| Compound | Symmetry | Case | Theory | Result |
|---|---|---|---|---|
| tetragonal Mg₅IrPd₄ | P4/mmm | Cu replacing Ir, 1 of 4 replaced | HSE | substitution energy E_sub 0.5 eV |
| 6R-TaS2 | R3m | - | vdW-DF2 | DOS within ~0.4 eV of EF 0.604 states/eV per atom |
| tetragonal Zr₄N₃ | I4/mmm | (100) surface, film 9.1 angstroms in thickness | HSE | electron work function 2.6 eV |
| monoclinic K₂SnBr₄ | C2/m | - | HSE | formation energy -1.5 eV per atom |